| Crystal | Symmetry | Method | Bulk modulus [GPa] |
|---|---|---|---|
| In5BP4Sb2 | Pm, No. 6 | PET-OMAD-S (machine-learned potential) | 62 |